Q: What does SevenNet-0 (machine-learned potential) give for ordered Mg$_{0.4}$Zn$_{0.6}$O in Cm, no. 8 ((001) plane strained biaxially by -1%)?
A: The energy relative to the unstrained structure is 1.081 meV per atom and the average of the two in-plane principal stresses (tension taken as positive) is -1.408 GPa.

Q: What does r2SCAN0 give for ScSnGeSbSe$_{5}$ in P3m1, no. 156 ((0001) plane strained biaxially by +1%) (remark: doubtful: it includes the strain energy of another functional's geometry)?
A: The energy relative to the unstrained structure is 6.820 meV per atom.

Task: estimate the r2SCAN+D3(BJ) result for tetragonal BiOBr (uniaxially strained by -0.75% along [100]).
Answer: energy relative to the unstrained structure 0.350 meV per atom and tension-positive uniaxial stress -0.678 GPa

Task: estimate the non-SCC DFTB (tight binding) result for 3C-SiC in F$\bar{4}$3m, no. 216 ((001) plane strained biaxially by +2%).
Answer: energy relative to the unstrained structure 10.83 meV per atom and average of the two in-plane principal stresses (tension taken as positive) 7.831 GPa

Q: What does PBEsol give for rubidium gallium oxide (RbGaO$_{2}$) in Fd$\bar{3}$m, no. 227 ((001) plane strained biaxially by -1%)?
A: The energy relative to the unstrained structure is 0.504 meV per atom.

Task: estimate the r2SCAN+rVV10 result for ordered W$_{0.5}$Mo$_{0.5}$S$_{2}$ in P$\bar{6}$m2, no. 187 ((0001) plane strained biaxially by +0.75%).
Answer: energy relative to the unstrained structure 1.825 meV per atom and average of the two in-plane principal stresses (tension taken as positive) 2.208 GPa

Task: estimate the PBEsol result for GeSi2O6 in C222 (+2% biaxial strain in the (100) plane, other dimensions held) (remark: doubtful).
Answer: energy relative to the unstrained structure 8.520 meV per atom

Task: estimate the Stillinger-Weber (force field) result for Zn2SSe in P3m1 (+0.75% biaxial strain in the (0001) plane).
Answer: energy relative to the unstrained structure 1.008 meV per atom and average of the two in-plane principal stresses (tension taken as positive) 1.002 GPa